First-principles data

[DFT-r2SCAN] In-Zn-O in the amorphous phase (In:Zn at. ratio 1:1), In atom (bonded to 6 O at 2.15 to 2.39 Å), sample 1, generated by quenching, no defect introduced (remark: such values missed their lab check, which had only other elements; a learned potential made the glass): ¹¹⁵In nuclear quadrupole coupling constant (C_Q) = 146 MHz, quadrupolar asymmetry parameter ηQ = 0.42
[LAK on r²SCAN geometries] amorphous InGaZnO4 (cooled at 270 K/ps), In atom (bonded to 5 O; 2.20 Å from the defect) at an O vacancy holding one H (charge -1; as H on metal; the missing O was bonded to 1 In, 1 Ga and 2 Zn; nearest metals Ga at 1.9 Å, In at 2.2 Å, Zn at 2.2 Å, Zn at 2.7 Å and Zn at 3.6 Å) (remark: such values missed their lab check, which had only other elements; a learned potential made the glass; it may ionize in a larger cell; metals trap two of the electrons, and in HSE06 such forms are almost never as stable as charge +1): ¹¹⁵In nuclear quadrupole coupling constant (C_Q) = -330 MHz
[DFT-r2SCAN] a-InGaZnO (In:Ga:Zn = 2:1:1), In atom (bonded to 5 O and 1 H; to 6 O without the defect; 2.09 Å from the defect) at an O vacancy holding two H (charge 0; as two H on metals; the missing O was bonded to 4 In; nearest metals In at 1.9 Å, In at 2.4 Å, In at 2.6 Å, In at 3.5 Å and In at 3.6 Å) (remark: such values missed their lab check, which had only other elements; a learned potential made the glass; includes a lasting rearrangement of the glass): ¹¹⁵In nuclear quadrupole coupling constant (C_Q) = -293 MHz, quadrupolar asymmetry parameter ηQ = 0.77
[DFT-r2SCAN] a-InGaZnO (In:Ga:Zn = 2:2:1), In atom (bonded to 6 O at 2.07 to 2.44 Å), sample 2, generated by quenching, no defect introduced (remark: such values missed their lab check, which had only other elements; a learned potential made the glass): ¹¹⁵In nuclear quadrupole coupling constant (C_Q) = 227 MHz, quadrupolar asymmetry parameter ηQ = 0.61
[LAK on r²SCAN geometries] In-Ga-O in the amorphous phase (In:Ga at. ratio 2:1), In atom (bonded to 5 O at 2.03 to 2.19 Å), sample 2, generated by quenching, no defect introduced (remark: such values missed their lab check, which had only other elements; a learned potential made the glass): ¹¹⁵In nuclear quadrupole coupling constant (C_Q) = 158 MHz
[LAK on r²SCAN geometries] In-Ga-O in the amorphous phase (In:Ga at. ratio 3:1), In atom (bonded to 6 O; 2.88 Å from the defect) at interstitial H (charge -1; as a hydroxyl; nearest metals In at 2.7 Å, In at 2.7 Å, In at 2.7 Å, In at 2.8 Å and In at 2.9 Å) (remark: such values missed their lab check, which had only other elements; a learned potential made the glass; it may ionize in a larger cell; metals trap two of the electrons, and in HSE06 such forms are almost never as stable as charge +1): ¹¹⁵In nuclear quadrupole coupling constant (C_Q) = 153 MHz
[DFT-r2SCAN] amorphous In-Ga-Zn oxide (In:Ga:Zn = 2:1:2), In atom (bonded to 4 O; to 5 O without the defect; 3.64 Å from the defect) at interstitial H (charge -1; as H on metal; nearest metals In at 1.8 Å, Zn at 1.8 Å, In at 3.0 Å, Zn at 3.1 Å and Zn at 3.2 Å) (remark: such values missed their lab check, which had only other elements; a learned potential made the glass; usually not the lowest form at this charge): ¹¹⁵In nuclear quadrupole coupling constant (C_Q) = 195 MHz, quadrupolar asymmetry parameter ηQ = 0.87
[HSE06 on r²SCAN geometries] In2O3 in the amorphous phase, In atom (bonded to 5 O; to 6 O without the defect; 2.69 Å from the defect) at an O vacancy (charge +2; the missing O was bonded to 3 In; nearest metals In at 2.5 Å, In at 2.7 Å, In at 2.8 Å, In at 2.9 Å and In at 3.6 Å) (remark: such values missed their lab check, which had only other elements; a learned potential made the glass): ¹¹⁵In nuclear quadrupole coupling constant (C_Q) = 329 MHz
[DFT-r2SCAN] amorphous In-Ga-Zn oxide (In:Ga:Zn = 10:1:1), In atom (bonded to 6 O; to 7 O without the defect; 2.63 Å from the defect) at an O vacancy holding one H (charge +1; as H on metal; the missing O was bonded to 4 In; nearest metals In at 2.0 Å, In at 2.3 Å, In at 2.6 Å, In at 2.7 Å and Ga at 3.4 Å) (remark: such values missed their lab check, which had only other elements; a learned potential made the glass): ¹¹⁵In nuclear quadrupole coupling constant (C_Q) = -155 MHz, quadrupolar asymmetry parameter ηQ = 0.77
[HSE06 on r²SCAN geometries] a-InGaZnO (In:Ga:Zn = 1:1:2), In atom (bonded to 5 O; 3.43 Å from the defect) at an O vacancy (charge 0; the missing O was bonded to 1 In and 2 Zn; nearest metals In at 1.8 Å, Zn at 1.8 Å, Zn at 2.2 Å, Zn at 2.8 Å and In at 3.4 Å) (remark: such values missed their lab check, which had only other elements; a learned potential made the glass): ¹¹⁵In nuclear quadrupole coupling constant (C_Q) = 355 MHz
[DFT-r2SCAN] In-Zn-O in the amorphous phase (In:Zn at. ratio 2:1), In atom (bonded to 5 O; 3.87 Å from the defect) at an O vacancy holding one H (charge -1; as H on metal; the missing O was bonded to 3 In and 1 Zn; nearest metals In at 1.8 Å, In at 2.0 Å, Zn at 2.1 Å, In at 3.2 Å and In at 3.4 Å) (remark: such values missed their lab check, which had only other elements; a learned potential made the glass; it may ionize in a larger cell; metals trap two of the electrons, and in HSE06 such forms are almost never as stable as charge +1; includes a lasting rearrangement of the glass): ¹¹⁵In nuclear quadrupole coupling constant (C_Q) = 234 MHz, quadrupolar asymmetry parameter ηQ = 0.54
[DFT-r2SCAN] amorphous In-Ga-Zn oxide (In:Ga:Zn = 3:1:1), In atom (bonded to 6 O; 2.87 Å from the defect) at interstitial H (charge +1; as a hydroxyl; nearest metals In at 2.6 Å, In at 2.6 Å, In at 2.8 Å, In at 2.9 Å and In at 3.1 Å) (remark: such values missed their lab check, which had only other elements; a learned potential made the glass): ¹¹⁵In nuclear quadrupole coupling constant (C_Q) = -286 MHz, quadrupolar asymmetry parameter ηQ = 0.47
[LAK on r²SCAN geometries] amorphous In-Ga-Zn oxide (In:Ga:Zn = 1:4:1), In atom (bonded to 5 O at 2.03 to 2.27 Å) (the lower in coupling of 2 such), defect-free, quenched sample 2 (remark: such values missed their lab check, which had only other elements; a learned potential made the glass): ¹¹⁵In nuclear quadrupole coupling constant (C_Q) = -294 MHz
[r²SCAN with semicore states] In-Ga-O in the amorphous phase (In:Ga at. ratio 1:1), In atom (bonded to 5 O at 2.06 to 2.43 Å), sample 4, generated by quenching, no defect introduced (remark: such values missed their lab check, which had only other elements; a learned potential made the glass): ¹¹⁵In nuclear quadrupole coupling constant (C_Q) = -173 MHz
[DFT-r2SCAN] In-Zn-O in the amorphous phase (In:Zn at. ratio 1:3), In atom (bonded to 6 O; 3.58 Å from the defect) at an O vacancy holding one H (charge +1; as H on metal; the missing O was bonded to 1 In and 3 Zn; nearest metals In at 1.9 Å, Zn at 2.0 Å, Zn at 2.0 Å, Zn at 2.3 Å and Zn at 3.4 Å) (remark: such values missed their lab check, which had only other elements; a learned potential made the glass; includes a lasting rearrangement of the glass): ¹¹⁵In nuclear quadrupole coupling constant (C_Q) = 200 MHz, quadrupolar asymmetry parameter ηQ = 0.89
[DFT-r2SCAN] amorphous In-Ga-Zn oxide (In:Ga:Zn = 4:1:1), In atom (bonded to 6 O at 2.08 to 2.33 Å), defect-free, quenched sample 1 (remark: such values missed their lab check, which had only other elements; a learned potential made the glass): ¹¹⁵In nuclear quadrupole coupling constant (C_Q) = -187 MHz, quadrupolar asymmetry parameter ηQ = 0.57